First-principles data

RbLaO<sub>2</sub> (space group #166) was studied in PET-OMAD-S (machine-learned potential) (remark: without LO-TO splitting), where its maximum zone-center phonon frequency (no LO-TO splitting) equals 393 cm⁻¹.